Crystal  System  Theory  Remark  Formation energy of the added N (relative to N2 at 0 K, uncorrected) [eV]
w-Al₀.₆₇Sc₀.₃₃N(0001) capacitor (Pt(111) electrodes, shorted, V = 0)  8 cation planes thick, ordered alloy with zigzag chains of the rarer cation, fcc Pt strained to fit the film, abrupt single-domain model, polarized from bottom to top, with one added N atom in the layer of cation plane 5 from the bottom, one per 55 Å², neutral cell  PBEsol with a finer k-mesh on r2SCAN+rVV10 geometries  not checked against measurements  2.94